[rev-vdW-DF2] HI adsorbed on Ru(0001) precovered with 2.0 CH2CHCHCH2 per nm², 1.02 nm² cell (remark: this method missed its lab check on clean surfaces; an adsorbed state may be short-lived): change in adsorbate binding energy from the clean surface (positive = weakened, negative = strengthened) = 0.06 eV
[optB88-vdW//rev-vdW-DF2] adsorbed H atom on the (111) surface of Ir precovered with 2.5 CF3C(O)CHC(O)CF3 per nm², 1.61 nm² cell, hfac: hexafluoroacetylacetonate (remark: the same calculation in rev-vdW-DF2 missed its lab check on clean surfaces; the clean surface's cell may differ in width): change in adsorbate binding energy from the clean surface (positive = weakened, negative = strengthened) = 0.05 eV